Computed values

Q: What does PBEsol give for Zr4CoAg in P4/mmm?
A: The lattice parameter a is 3.195 Å, the c-axis lattice parameter is 11.22 Å, the mass per unit volume is 7.709 g cm⁻³, the mean nearest-neighbour (NN) spacing is 2.866 Å and the minimum atomic pair distance r_min is 2.741 Å.

Task: estimate the r²SCAN result for the O(Al) defect in RuAl2 in Fddd, #70 (substitution level 1/16).
Answer: lattice parameter a 4.654 Å, lattice constant b 7.974 Å, c-axis lattice parameter 8.852 Å, average distance from the dopant site to its 10 nearest neighbors 2.579 Å and volumetric strain based on volume per atom -0.541 %